## vanadium nitride (VN) [P-6m2], Y in solid solution, rich limits set by the pure elements or spontaneous vacancies, ignoring other compounds
optB86b-vdW on r²SCAN geometries results
remark: the same calculation in r2SCAN missed its lab check; a structure wasn't relaxed in its final electronic state; this route is in doubt
equilibrium activation energy for diffusion by the V vacancy mechanism, relative to its most stable site (V-rich limit): 6.32 eV
equilibrium activation energy Q for diffusion via V vacancies in the N-rich limit, measured from its lowest-energy site: 3.59 eV